DFT results

## AsCs5F2O4 in Amm2
r2SCAN+rVV10 results
electron effective mass m*: 0.53 m0